tetragonal FeSe (P4/nmm), uniaxial [110] strain of +3%, laterally clamped / rev-vdW-DF2 (remark: doubtful; without LO-TO splitting) / ω_max(Γ): 334 cm⁻¹
rhombohedral MoSeTe (R3m), -2.4% equibiaxial strain in (0001) / PET-OMat-S+D3(BJ) (machine-learned potential) (remark: without LO-TO splitting) / ω_max(Γ): 325 cm⁻¹
orthorhombic Ge2O8SiSn (Pmmm) / SevenNet-0 (machine-learned potential) (remark: without LO-TO splitting) / ω_max(Γ): 866 cm⁻¹
tetragonal GaPb2 (I4/mmm) / PBEsol (remark: without LO-TO splitting) / ω_max(Γ): 113 cm⁻¹